LAK on r2SCAN geometries gives a Zn atom (bonded to 4 O; 2.50 Å from the defect) at interstitial H (charge +1; as a hydroxyl; nearest metals In at 2.5 Å, Ga at 2.5 Å, Zn at 2.5 Å, In at 2.5 Å and In at 3.0 Å) in amorphous-phase InGaZnO₄ (remark: such values missed their lab check; a learned potential made the glass; the sign means little, as η is near 1) a nuclear quadrupole coupling constant C_Q of ⁶⁷Zn of -23.6 MHz.